{"formula": "CdCl2-type CoCl₂", "case": "2D form, 2 layers", "xc": "mTASK", "E_vac − E_CBM [eV]": 4.21}